Simulation summary

Task: estimate the HSEsol result for PtHfSe3Te (P3m1, no. 156).
Answer: calculated direct band gap 1.230 eV

Q: What does DFT-LDA give for RuLiF6 (R-3, no. 148) (remark: doubtful: it relaxed to a cell whose proportions differ from the given one's by over 8%)?
A: The enthalpy of formation is -2.31 eV per atom.

Q: What does PET-MAD-S 1.6 (machine-learned potential) give for cubic SrF2 (Fm-3m)?
A: The directionally averaged lattice thermal conductivity κL at 300 K is 8.907 W/m·K and the average lattice thermal conductivity of the isotopically pure crystal at 300 K is 8.920 W/m·K.
As measured, SrF2 (Fm-3m) has a thermal conductivity of 8 W/(m K) (undoped).

Q: What does DFT (PBEsol) give for CaEu5Zn4Ga2 (I4/mmm)?
A: The calculated VBM–CBM gap is 0.00 eV.

Task: estimate the HSE06+D3(BJ) result for ReWS4 (P-6m2, no. 187) (remark: doubtful: the run may have ended in a false, metastable or unconverged electronic or spin state).
Answer: calculated VBM–CBM gap 0.00 eV

Q: What does DFT (PBEsol) give for HfMgSe3 (R-3, no. 148)?
A: The total (electronic + ionic) dielectric constant is 25.8.

Q: What does PET-OMat-S (machine-learned potential) give for PbSi2CGe2 (P3m1, no. 156)?
A: The c44 is 37.62 GPa, the Poisson's ratio νH in the Hill approximation is 0.231, the isotropic aggregate VP is 4.873 km/s, the polycrystalline shear wave velocity is 2.882 km/s and the θD from elastic constants is 344.8 K.

Task: estimate the r2SCAN meta-GGA result for HfTaIr4Zn2 (P4/mmm).
Answer: room-temperature resistivity 8.5 μΩ cm

Q: What does MVS give for ordered CdS0.6Se0.4 (I-4m2, no. 119) (-1% [001] uniaxial strain)?
A: The calculated direct band gap is 1.971 eV.

Task: estimate the DFT-LDA result for Mg3Sc2Ru (P4/mmm).
Answer: enthalpy of formation -0.29 eV per atom

Q: What does DFT (PBEsol) give for ordered RuGe0.2Si0.8 (P4/mmm, no. 123)?
A: The c33 is 501.4 GPa, the c44 is 83.79 GPa, the Poisson's ratio νH in the Hill approximation is 0.315, the isotropic aggregate VP is 6.803 km/s, the polycrystalline shear wave velocity is 3.537 km/s and the θD from elastic constants is 507.1 K.

Q: What does DFT (PBEsol) give for YLiS2 (R-3m, no. 166)?
A: The V/N is 19.6 Å³/atom.

Task: estimate the DFT (PBEsol) result for ThCr2Si2-type SrCo2Si2 (I4/mmm).
Answer: V/N 15.9 Å³/atom

Q: What does WC give for GaMgCr8 (P-1, no. 2) (remark: doubtful: it includes the strain energy of another functional's geometry)?
A: The enthalpy of formation is 0.16 eV per atom.

Q: What does r2SCAN meta-GGA give for Rh2Ge (P-62m, no. 189)?
A: The calculated VBM–CBM gap is 0.00 eV.

Task: estimate the r2SCAN+D3(BJ) result for TeSe2 (C2, no. 5) (-1.6% [010] uniaxial strain).
Answer: calculated direct band gap 0.888 eV

Task: estimate the optB88-vdW result for CrB-type YGe (uniaxial [100] strain of -3.6%, laterally clamped).
Answer: electronic DOS in a window of about ±0.2 eV centered on the Fermi energy 0.553 states/eV per atom, Fermi velocity averaged over the Fermi surface 4.254 10⁵ m/s and uniaxial stress (tension positive) -5.662 GPa

Task: estimate the HSE06+BSE result for AlLiSiO4 (I-4, no. 82).
Answer: binding energy of the lowest zero-momentum exciton 1.200 eV, excitation energy of the lowest-lying bright excitonic state 6.319 eV and refractive index at λ = 589 nm from the Bethe–Salpeter equation 1.667
When AlLiSiO4 (low eucryptite) is measured, the refractive index is 1.58 (at 589 nm, mean of principal indices).

Task: estimate the HISS result for hexagonal gadolinium sesquioxide (P-3m1, no. 164).
Answer: magnetic moment 2.80 μB per atom

Q: What does r2SCAN meta-GGA give for Mg3ZnO4 (Pmmm) (-2.4% biaxial strain in the (001) plane)?
A: The V/N is 9.1 Å³/atom.

Task: estimate the SevenNet-l3i5 (machine-learned potential) result for PdRuP (F-43m, no. 216) (remark: without LO-TO splitting).
Answer: highest-frequency Γ mode without LO–TO splitting 220 cm⁻¹

Task: estimate the rMS-RPBEl result for Zn2LaBaSi2 (P-3m1, no. 164).
Answer: electronic DOS in a window of about ±0.2 eV centered on the Fermi energy 0.549 states/eV per atom

Task: estimate the r2SCAN meta-GGA result for AgZn2InSe4 (I-42m) (-4.5% biaxial strain in the (001) plane, other dimensions held) (remark: without LO-TO splitting).
Answer: highest-frequency Γ mode without LO–TO splitting 252 cm⁻¹

Q: What does revPBE0 give for Ag2Li2SrP2 (R-3m) (on the lattice of Na2Li2SrP2)?
A: The calculated direct band gap is 1.329 eV.